[r2SCAN meta-GGA] CGa2Hf6 [P4/mmm]: density = 12.14 g/cm³, mean distance to the nearest neighbour = 2.586 Å, lattice constant a = 4.418 Å, lattice constant c = 8.566 Å, mean distance from the Hf site to its first shell of neighbours = 2.897 Å
[HSE06 hybrid DFT] Cu4K4S3Se [Imm2]: density = 3.575 g/cm³, mean distance to the nearest neighbour = 2.651 Å, lattice constant a = 4.053 Å, lattice constant b = 19.11 Å, lattice constant c = 7.027 Å, mean distance from Se to its 3 nearest neighbours = 2.408 Å
[r2SCAN meta-GGA] AlInO4Zn [Imma]: density = 5.816 g/cm³, mean distance to the nearest neighbour = 1.970 Å, lattice constant a = 5.903 Å, lattice constant b = 6.120 Å, lattice constant c = 8.571 Å, mean distance from Al to its 6 nearest neighbours = 1.956 Å
[r2SCAN meta-GGA] SrAg2GaAl [Imm2]: density = 6.006 g/cm³, mean distance to the nearest neighbour = 2.759 Å, lattice constant a = 4.438 Å, lattice constant b = 4.556 Å, lattice constant c = 10.94 Å, mean distance from the Al site to its 4 nearest neighbours = 2.668 Å
[r2SCAN meta-GGA] CuAgCdSnSTe3 [P1]: density = 5.761 g/cm³, mean distance to the nearest neighbour = 2.493 Å, lattice constant a = 6.202 Å, lattice constant b = 6.242 Å, lattice constant c = 7.456 Å, mean distance from Ag to its 4 nearest neighbours = 2.732 Å
[r2SCAN meta-GGA] ScZn6Zr [P-6m2]: density = 6.843 g/cm³, mean distance to the nearest neighbour = 2.718 Å, lattice constant a = 5.846 Å, lattice constant c = 4.333 Å, mean distance from the Sc site to its 12 nearest neighbours = 2.862 Å
[HSE06 hybrid DFT] LiCd2InTe3Se [Cm]: density = 5.165 g/cm³, mean distance to the nearest neighbour = 2.680 Å, lattice constant a = 9.099 Å, lattice constant b = 9.039 Å, lattice constant c = 7.745 Å, β of the conventional cell = 125.3 °
[r2SCAN meta-GGA] AsCa2MgN [P4/mmm]: density = 3.353 g/cm³, mean distance to the nearest neighbour = 2.428 Å, lattice constant a = 4.792 Å, lattice constant c = 4.171 Å, mean distance from the As site to its 12 nearest neighbours = 3.247 Å
[HSE06 hybrid DFT] Cd2PbS3 [P63mc]: density = 5.128 g/cm³, mean distance to the nearest neighbour = 2.594 Å, lattice constant a = 4.214 Å, lattice constant c = 22.24 Å, mean distance from the Pb site to its 4 nearest neighbours = 2.849 Å
[r2SCAN meta-GGA] Mg2O4Si [Fd-3m], biaxial ε∥ = -2.4%, (001) plane: density = 3.684 g/cm³, mean distance to the nearest neighbour = 1.756 Å, shortest distance from Mg to its first shell of neighbours = 2.014 Å, longest distance from Mg to its first shell of neighbours = 2.087 Å, strain normal to the (001) plane = 1.653 % [expt.: unstrained Mg2O4Si (ringwoodite, Fd-3m): density 3.56 g/cm³ (calculated (X-ray) density, Mg end-member)]
[r2SCAN meta-GGA] Al2Pt4ScTi [P4/mmm]: density = 12.31 g/cm³, mean distance to the nearest neighbour = 2.698 Å, lattice constant a = 4.361 Å, lattice constant c = 6.576 Å, mean distance from the Pt site to its 14 nearest neighbours = 2.912 Å
[r2SCAN meta-GGA] I3Li7O2 [I4/mmm]: density = 3.750 g/cm³, mean distance to the nearest neighbour = 2.204 Å, lattice constant a = 4.107 Å, lattice constant c = 24.22 Å, mean distance from the I site to its first shell of neighbours = 3.031 Å
[r2SCAN meta-GGA] In4Sc4TiZr3 [C2/m]: density = 5.948 g/cm³, mean distance to the nearest neighbour = 2.953 Å, lattice constant a = 15.07 Å, lattice constant b = 5.012 Å, lattice constant c = 8.691 Å, β of the conventional cell = 125.2 °
[HSE06 hybrid DFT] Cd3HgTe4 [R3m]: density = 6.157 g/cm³, mean distance to the nearest neighbour = 2.841 Å, lattice constant a = 4.642 Å, lattice constant c = 45.45 Å, mean distance from the Te site to its 4 nearest neighbours = 2.842 Å
[HSE06 hybrid DFT] K3NaS2 [P-4m2]: density = 1.793 g/cm³, mean distance to the nearest neighbour = 3.116 Å, lattice constant a = 5.117 Å, lattice constant c = 7.231 Å, mean distance from the S site to its 8 nearest neighbours = 3.134 Å
[r2SCAN meta-GGA] Al2GaIn3Sb6 [P31m]: density = 5.163 g/cm³, mean distance to the nearest neighbour = 2.711 Å, lattice constant a = 7.757 Å, lattice constant c = 7.399 Å, mean distance from Ga to its 4 nearest neighbours = 2.698 Å, mean distance from Al to its 4 nearest neighbours = 2.711 Å
[r2SCAN meta-GGA] spinel Al2CdO4: density = 5.208 g/cm³, mean distance to the nearest neighbour = 1.964 Å, lattice constant a = 8.376 Å, mean distance from the Al site to its 6 nearest neighbours = 1.940 Å
[r2SCAN meta-GGA] Cu2Ta [P6/mmm]: density = 12.62 g/cm³, mean distance to the nearest neighbour = 2.500 Å, lattice constant a = 4.237 Å, lattice constant c = 2.607 Å, mean distance from the Ta site to its 14 nearest neighbours = 2.748 Å
[r2SCAN+D3(BJ)] HfSTe5TiZr [P1]: density = 6.368 g/cm³, mean distance to the nearest neighbour = 2.660 Å, lattice constant a = 6.661 Å, lattice constant b = 6.684 Å, lattice constant c = 7.672 Å, mean distance from S to its 3 nearest neighbours = 2.496 Å
[r2SCAN meta-GGA] zinc-blende AsGa [F-43m], biaxial ε∥ = +2%, (110) plane: density = 5.121 g/cm³, mean distance to the nearest neighbour = 2.467 Å, shortest distance from Ga to its first shell of neighbours = 2.467 Å, longest distance from Ga to its first shell of neighbours = 2.492 Å, strain normal to the (110) plane = -0.927 % [expt.: unstrained AsGa (zincblende, F-43m): density 5.32 g/cm³ (300 K)]
[r2SCAN meta-GGA] bcc Mo, uniaxial strain ε = -1.5% along [001]: density = 10.27 g/cm³, mean distance to the nearest neighbour = 2.722 Å, shortest distance from Mo to its first shell of neighbours = 2.722 Å, longest distance from Mo to its first shell of neighbours = 2.722 Å, mean transverse strain = 0.375 % [expt.: unstrained Mo (bcc, Im-3m): density 10.2 g/cm³ (298 K)]
[r2SCAN meta-GGA] H8PdPtSr2 [C2/m]: density = 5.439 g/cm³, mean distance to the nearest neighbour = 1.808 Å, lattice constant a = 8.222 Å, lattice constant b = 4.982 Å, lattice constant c = 8.226 Å, β of the conventional cell = 118.5 °
[r2SCAN meta-GGA] vacancy-ordered double perovskite Br6Cs2Sn: density = 4.336 g/cm³, mean distance to the nearest neighbour = 2.909 Å, lattice constant a = 10.98 Å, mean distance from the Sn site to its 6 nearest neighbours = 2.630 Å [expt.: a = 10.77 Å (K2PtCl6 type)]
[r2SCAN meta-GGA] MgSn5 [P-6m2]: density = 6.540 g/cm³, mean distance to the nearest neighbour = 3.233 Å, lattice constant a = 3.331 Å, lattice constant c = 16.32 Å, mean distance from the Sn site to its 12 nearest neighbours = 3.352 Å